Calculated properties

Calculations on RbBrCl2 in R-3m, No. 166 with rMGGAC (remark: doubtful) yield a hole mass (harmonic mean over directions) of 2.596 m_e.
Calculations on In2Ga2S3Te in Pm with r²SCAN (remark: doubtful) yield a hole mass (harmonic mean over directions) of 0.763 m_e.
With r²SCAN, we obtain for CaIn2GeO6 in R-3, No. 148 (remark: doubtful) a hole mass (harmonic mean over directions) of 2.922 m_e.
Calculations on cubic cadmium(II) selenide in F-43m, No. 216 with mBEEF yield a hole mass (harmonic mean over directions) of 0.266 m_e. Measurements on CdSe (P63mc) find a hole mass of 0.6 m_e.
Calculations on Zn2Sn2GeO8 in C2/m with mBJ (remark: doubtful) yield a hole mass (harmonic mean over directions) of 3.024 m_e.
Calculations on Ti2N2O in P-3m1, No. 164 with r²SCAN yield a hole mass (harmonic mean over directions) of 0.292 m_e.
With r²SCAN, we obtain for Rb2TeBr2Cl2I2 in C2/m, No. 12 (-4.5% axial strain along [010] at fixed cross-section) a hole mass (harmonic mean over directions) of 1.024 m_e, an energy relative to the unstrained cell of 5.371 meV/atom and a uniaxial stress, positive in tension of -0.995 GPa.
With rev-vdW-DF2, we obtain for Hf3Sn2S3Se7 in P3m1, No. 156 a hole mass (harmonic mean over directions) of 0.535 m_e.
Calculations on scheelite-type potassium tetraoxotechnetate(VII) in I4_1/a, No. 88 (under biaxial strain of -1.6% in the (001) plane) with GGA-PBEsol (remark: doubtful) yield a hole mass (harmonic mean over directions) of 4.627 m_e.
Calculations on PdGeS2Se in C2/m, No. 12 with r²SCAN+rVV10 yield a hole mass (harmonic mean over directions) of 1.347 m_e.
Calculations on CaBi2TiO6 in R3 (at 4 GPa) with AM05 (remark: doubtful) yield a hole mass (harmonic mean over directions) of 2.139 m_e.
With r²SCAN-L, we obtain for Zr3Pt2NiGe3 in P3m1, No. 156 a hole mass (harmonic mean over directions) of 0.500 m_e.
With GFN1-xTB (tight binding), we obtain for B6As5Sb in Pm, No. 6 (under biaxial strain of -2% in the (100) plane) a hole mass (harmonic mean over directions) of 0.207 m_e, an energy relative to the unstrained cell of 12.72 meV/atom and a mean in-plane stress, positive in tension of -7.766 GPa.
Calculations on Pb4SnSe2Te3 in I4mm with r²SCAN+rVV10 (remark: doubtful: the gap is so narrow that the bands may be inverted) yield a hole mass (harmonic mean over directions) of 0.119 m_e.
Calculations on In2S2Se in R-3m, No. 166 with r²SCAN+D3(BJ) yield a hole mass (harmonic mean over directions) of 0.722 m_e, a shear modulus (Hill average) of 23.44 GPa, a Young's modulus (Hill average) of 58.91 GPa, an elastic constant C11 of 120.6 GPa and an elastic constant C12 of 43.04 GPa.
Calculations on BaSr2CaSb2O in I4mm, No. 107 with v2-sregTM (remark: doubtful) yield a hole mass (harmonic mean over directions) of 0.302 m_e.